Calculated properties

reaction Rh(EtCp)(CO)2* → Rh(CO)2* + (EtCp)* on Rh(111) precovered with 7.6 CO per nm², periodic surface cell of 1.57 square nanometres / r²SCAN+rVV10//rev-vdW-DF2 (remark: the same calculation in rev-vdW-DF2 missed its lab check on clean surfaces' barriers; the energy of spin polarization is rev-vdW-DF2's; any barrier to entering the layer is left out; only an estimate, as no saddle converged; the slab's lower magnetic state isn't used) / saddle-point energy with respect to the gaseous reactant: -0.31 eV
MoOF4* → MoOF3* + F* on Mo(110) already carrying 3.6 × 10¹⁴ C2H5/cm², periodic surface cell of 1.12 square nanometres / rev-vdW-DF2 (remark: this method missed its lab check on clean surfaces' barriers; the barrier may be too high, as the path starts above the reactants' lowest state) / saddle-point energy with respect to the gaseous reactant: -2.95 eV / TS energy shift, covered minus clean surface, gas-referenced: 0.48 eV
the reaction Ru(C2H5)Cp(CO)2* → Ru(cyclo[CCHCHCHCH])(C2H5)(CO)2* + H* on Ru(10-15) precovered with 8.9 O per nm², 1.69 nm² cell / optB88-vdW//rev-vdW-DF2 (remark: the same calculation in rev-vdW-DF2 missed its lab check on clean surfaces' barriers; the layer has a lower arrangement that the search missed; the layer rearranges into a higher form than its reference, and a lower one may exist; the search may have missed a lower arrangement of the layer) / saddle-point energy with respect to the gaseous reactant: -1.21 eV